crystal	symmetry	method	result
NaCuTe	P4/nmm, tetragonal	hybrid DFT (HSE06)	calculated smallest direct gap 1.64 eV; density 5.16 g/cc; decomposition energy (negative if stable) 8 meV per atom
LiBe$_{6}$H$_{13}$	P2$_{1}$/c, monoclinic	DFT (r2SCAN)	calculated smallest direct gap 4.68 eV